| Crystal | System | Functional | Remark | ¹¹⁵In nuclear quadrupole coupling constant (C_Q) [MHz] |
|---|---|---|---|---|
| In-Ga-Zn oxide (amorphous, 5:1:6 metal atomic ratio) | In atom (bonded to 5 O; 2.79 Å from the defect) at an O vacancy holding two H (charge +2; as one H on metal and a hydroxyl; the missing O was bonded to 1 In, 1 Ga and 1 Zn; nearest metals Zn at 1.7 Å, Ga at 2.0 Å, In at 2.8 Å, Zn at 3.3 Å and Zn at 3.3 Å) | HSE06 on r2SCAN geometries | such values missed their lab check, which had only other elements; a learned potential made the glass | 254 |
| In-Ga-Zn oxide (amorphous, 2:2:1 metal atomic ratio) | In atom (bonded to 5 O; 2.35 Å from the defect) at interstitial H (charge +1; as a hydroxyl; nearest metals In at 2.3 Å, In at 2.6 Å, In at 2.7 Å, In at 2.7 Å and Ga at 3.0 Å) | HSE06 on r2SCAN geometries | such values missed their lab check, which had only other elements; a learned potential made the glass; includes a lasting rearrangement of the glass | 106 |